{"formula": "CaNi3P2", "sg": "No. 12", "xc": "r²SCAN", "nearest neighbours (Ni–P) [Å]": 2.19, "nearest neighbours (Ca–P) [Å]": 2.93}